Calculated properties

crystal; space group; system; theory; remark; result
hexagonal Ti (titanium); P6₃/mmc; unsupported 0.51-nm-thick nanosheet with (101̄0) faces, made, 4-atomic-layer slab, Ti-terminated on both sides with an unrelaxed first interlayer spacing of 0.85 Å; RPBE on rescaled r2SCAN geometries; this method missed its lab check on elements' work functions; work function 3.67 eV
GeSe₂ glass; -; one HF molecule, most stable location in one simulation box, center-to-nearest-atom distance in undisturbed glass: 3.03 Å, shortest contact: H···Se 2.18 Å; rev-vdW-DF2 on r2SCAN+rVV10 geometries; "not checked against measurements; a learned potential made the glass"; E_sol (vs. free gas, < 0 if bound) -0.48 eV
bare monoclinic-phase HfO₂ (001) substrate; -; N atom (bonded to N) of intact adsorbed N2, 0.95 nm⁻² coverage; r2SCAN ΔSCF on r2SCAN+rVV10 geometries; "its lab check passed, but had no case like this; the surface is metastable, as it has a lower form; less sure, as electrons probably drifted into a level that the hole pulls down"; BE(N 1s) relative to E_vac of the surface prior to adsorption (single-line experimental calibration) 407.81 eV
cubic BN (boron nitride); F4̄3m; Si_B–S_N pair, minimum-energy configuration at every charge state; DD-r2SCAN; not checked against measurements; "V_rel (q = 0) 19.0 Å³; biaxial strain coefficient of the defect formation energy ((001) plane, tensile positive), lowest value over all orientations, charge state 0 -847 meV/%; (dE_f/dε_∥)_max over orientations, (001) biaxial strain, tension positive, q = 0 -595 meV/%; strain derivative of the defect formation energy for uniaxial stress along [110] (tensile strain positive), charge state 0, minimum over defect orientations -516 meV/%; strain derivative of the defect formation energy for uniaxial stress along [110] (tensile strain positive), charge state 0, maximum over defect orientations -242 meV/%"